Task: estimate the r2SCAN result for the (0001) surface of Li12Cd6In (R-3).
Answer: E_vac − EF 3.6 eV

Task: estimate the r2SCAN+rVV10 result for SrEr2Se4 (P2/m).
Answer: density 6.00 g/cm^3 and energy above the lowest-energy combination of other phases 43 meV/atom
As measured, SrEr2Se4 (CaFe2O4 type, Pnma) has a density of 6.44 g/cm³ (X-ray density).

Q: What does r2SCAN give for PdCd (Pm-3m)?
A: The formation energy is -0.5 eV per atom.

Q: What does r2SCAN+rVV10 give for Y6GaSe4S (C2/m)?
A: The formation energy is -1.9 eV per atom.

Task: estimate the r2SCAN+U result for Ca24Co5GaO36 (P-3, #147).
Answer: formation energy -2.7 eV per atom

Q: What does r2SCAN give for HfOS (P4/nmm, #129)?
A: The density is 9.30 g/cm^3, the energy above the lowest-energy combination of other phases is 56 meV/atom and the cohesive energy is 6.80 eV per atom.

Task: estimate the HSE06 result for InSbSe (Pm, #6).
Answer: theoretical band gap 1.4 eV

Q: What does r2SCAN give for the (001) surface of Lu2RhHg (P4/mmm)?
A: The surface energy γ is 1.2 J m-2.

Task: estimate the r2SCAN result for the (10-1) surface plane of Y3AgGa3 (C2/m, #12).
Answer: surface energy γ 1.2 J m-2

Task: estimate the HSE06 result for CdIn4P4Se (R3m).
Answer: theoretical minimum direct band gap 1.19 eV and theoretical fundamental gap including spin–orbit effects 1.14 eV

Task: estimate the r2SCAN result for Dy2Co2In (Cmmm, #65).
Answer: shear modulus μ 40 GPa and Young's modulus 102 GPa

Task: estimate the r2SCAN+rVV10 result for the (101) surface of KCdCl3 (Pnma).
Answer: VBM depth below vacuum 7.1 eV